Computed values

Compound  Symmetry  System  Functional  Remark  Result
Nb-Co-Ga compound NbCoGa2  P4/mmm, no. 123  uniaxial strain ∥ [100]: -3%  DFT (r2SCAN)  without LO-TO splitting  highest phonon wavenumber at q = 0 (without LO–TO splitting) 257 cm-1
AuAsO2  P2_1/m, no. 11  -  DFT (PBEsol)  -  ⟨ε∞⟩ 8.205; long-wavelength index of refraction (isotropic average) 2.864
ZrPt2S2Se4  C2/m  -  HSE06+D3(BJ)  -  mean atomic volume 20.4 Å³/atom
K4Na2PSb  P-6m2, no. 187  -  hybrid DFT (HSE06)  without LO-TO splitting  highest phonon wavenumber at q = 0 (without LO–TO splitting) 176 cm-1